Calculated properties

Formula, Space group, System, Theory, Remark, Result
OsRuP4, "P2/m, No. 10", -, BLYP, doubtful: it includes the strain energy of another functional's geometry, formation energy per atom -0.41 eV per atom
Mo2Br7Cl, Cm, -, rVV10, -, V/N 27.1 Å³/atom
Au3Ag, "P63/mmc, No. 194", "(0001) face, 7.2 Å thick", r2SCAN+rVV10, -, computed band gap E_g 0.00 eV
Lu4B3C4, "P2/m, No. 10", "neutral Lu monovacancy (11-fold site), 44-atom host supercell", r2SCAN, -, electronic DOS in a window of about ±0.4 eV centered on the Fermi energy 0.200 states/eV per atom
CsCl-type VRu, -, "Mn-on-vanadium substitution, 1/16 substitution", r2SCAN, -, electronic DOS in a window of about ±0.4 eV centered on the Fermi energy 0.954 states/eV per atom; near-E_F spin polarization 56.05 %; net magnetic moment of the simulation cell (spin only) 15.27 Bohr magnetons; maximum local spin moment 3.884 Bohr magnetons
Hf2TiS4Se2, "C2/m, No. 12", -, r2SCAN+D3(BJ), -, formation energy per atom -1.68 eV per atom
Cu2HgSnS4, I-42m, "As substituting for Sn, 1 in 4", PET-OMAD-S (machine-learned potential), -, substitution energy E_sub 1.42 eV
Y2CdGe2, "P4/mbm, No. 127", "Ga-on-Cd substitution, 1/6 substitution", PBEsol, -, lattice constant a 7.181 Å; cell parameter along the c axis 4.161 Å; mean distance between the dopant and its 4 nearest neighbours 2.829 Å; atomic volume change ΔΩ/Ω_0 -0.731 %
KBa2O6I, "R-3, No. 148", "neutral K-on-Ba antisite, 30-atom host supercell", SCAN0, -, computed maximum bandgap in the neighbourhood of the Fermi energy 4.456 eV; computed gap between the highest occupied and lowest unoccupied levels 0.740 eV; net magnetic moment of the simulation cell (spin only) 1 Bohr magnetons; maximum local spin moment 0.220 Bohr magnetons
Hf2IrNi3Si4, P-4m2, "Al substituting for Ni (8-fold site), 1 in 12", optB88-vdW, -, electronic DOS in a window of about ±0.4 eV centered on the Fermi energy 0.368 states/eV per atom
AgSbS2, Pnma, "Pb substituting for Sb, 1 in 8", mBEEF, doubtful: it includes the strain energy of another functional's geometry, substitution energy E_sub 0.10 eV
Th5Pb3, "P63/mcm, No. 193", "Ge-on-Pb substitution, 1/12 substitution", r2SCAN, -, lattice constant a 9.508 Å; cell parameter along the c axis 6.514 Å; mean distance between the dopant and its 11 nearest neighbours 3.407 Å; atomic volume change ΔΩ/Ω_0 -1.095 %
Al6N4AsP, "Cm, No. 8", -, LDA, -, computed band gap E_g 2.17 eV
Cs2MnF2Cl4, "I4/mmm, No. 139", "(100) face, 10.3 Å thick", r2SCAN, -, electron affinity (EA) 5.80 eV
Zr4N, Pm-3m, -, r2SCAN+rVV10, -, electronic DOS in a window of about ±0.4 eV centered on the Fermi energy 0.800 states/eV per atom
PdCuZn2, "P4/mmm, No. 123", "neutral Pd monovacancy, 32-atom host supercell", LDA, -, electronic DOS in a window of about ±0.4 eV centered on the Fermi energy 0.320 states/eV per atom
Ni6In2N, Fm-3m, "(111) surface, 13.0 Å film", PBEsol, -, computed band gap E_g 0.00 eV
Ba4SbBr5, "C2/m, No. 12", "(110) face, 14.2 Å thick", r2SCAN, -, computed lowest direct band-gap energy E_dir 1.750 eV
V3GaC, "Cmcm, No. 63", -, mBEEF, doubtful: it includes the strain energy of another functional's geometry, formation energy per atom -0.47 eV per atom
NbNi4P2, P42/mnm, "(001) surface, 5.3 Å film", SOGGA, doubtful: it includes the strain energy of another functional's geometry, surface energy 2.48 J/m^2
Sc6PtS2, "P-62m, No. 189", -, HSEsol, -, electronic DOS in a window of about ±0.4 eV centered on the Fermi energy 0.701 states/eV per atom
anticotunnite Mg2Si, -, "(010) face, 4.2 Å thick", PBEsol, -, surface energy 0.84 J/m^2
CrMn2C, "Cmcm, No. 63", "(110) face, 7.6 Å thick", r2SCAN, doubtful, work function 4.20 eV
Ag2SiAs2, "I-42d, No. 122", "(110) face, 14.4 Å thick", sX-LDA, -, computed band gap E_g 1.21 eV
Ta4Nb2TiC7, "Cm, No. 8", "neutral C monovacancy (site 7 of 7), 42-atom host supercell", r2SCAN-L, -, electronic DOS in a window of about ±0.4 eV centered on the Fermi energy 0.354 states/eV per atom
Ca2Au4AgAl3, "C222, No. 21", -, r2SCAN, -, lattice constant a 6.113 Å; length of lattice vector b 6.147 Å; cell parameter along the c axis 10.97 Å
InGa4AsSb4, "Imm2, No. 44", "(100) face, 4.3 Å thick", r2SCAN, -, electron affinity (EA) 3.77 eV
FeF2, -, "(001) film, around 10 angstroms thick, outermost fluorine swapped out for chlorine", HSE12s, doubtful: the result may owe much to the strain of another method's geometry, electron affinity (EA) 3.28 eV
Ti4CP2N, P-3m1, "(11-20) surface, 7.8 Å film", HSEsol, -, electronic DOS in a window of about ±0.2 eV centered on the Fermi energy 0.299 states/eV per atom
Zn3SSeTe, "Imm2, No. 44", -, rVV10, -, computed lowest direct band-gap energy E_dir 0.885 eV
LaOAt, -, "Se-on-O substitution in a sheet, 1/8 substitution", r2SCAN, -, VBM depth below vacuum 6.11 eV
KLuO2, "R-3m, No. 166", "(11-20) face, 5.0 Å thick", GAM, doubtful: it includes the strain energy of another functional's geometry, surface energy 1.25 J/m^2